Computed values

With r2SCAN+rVV10, we obtain for a neutral He interstitial in CoNi2Ga6 (space group P-3m1) (36-atom cell, from the pure elements) (remark: doubtful: the cell's symmetry or starting geometry may have kept it from a lower structure) a defect formation enthalpy ΔHf of 3.38 eV. Calculations on a neutral vacancy on the selenium sublattice in a sheet of ordered GeS0.5Se0.5 (32-atom supercell) with HSE12s yield a calculated largest gap near EF of 1.114 eV and a calculated energy separation between the highest filled and lowest empty states of 1.114 eV. With hybrid DFT (HSE06), we obtain for orthorhombic ordered PbS0.5Se0.5 (space group #69) (remark: doubtful: it includes the strain energy of another functional's geometry) an enthalpy of formation of -0.58 eV per atom. With DFT (r2SCAN), we obtain for the orthorhombic PdHfSi2 (010) surface (space group #26) (thickness t = 13.9 Å) an average DOS within approximately ±0.2 eV of the Fermi level of 0.557 states/eV per atom. Calculations on the tetragonal Zn3PtBa (100) surface (space group #107) (thickness t = 8.8 Å) with DFT-PBEsol (remark: doubtful: the cells may differ in a second way, such as a distortion that only some of them made, so their differences needn't come from the stated change) yield a surface energy γ of 0.66 J/m2. With r2SCAN+D3(BJ), we obtain for a nanosheet of monoclinic V2PtSe6 (space group #12) (2-layer) a work function φ of 5.61 eV. Calculations on lead incorporated on the silver sublattice in orthorhombic AgPt (space group #59) (1 in every 16 substituted) with DFT-PBEsol yield an average DOS within approximately ±0.4 eV of the Fermi level of 0.461 states/eV per atom. With DFT-PBEsol, we obtain for hexagonal CuNdSi (space group #194) an average DOS within approximately ±0.2 eV of the Fermi level of 3.111 states/eV per atom, a spin polarisation near the Fermi level of 88.12 % and a maximum spin magnetic moment on a single atom of 2.985 μ_B.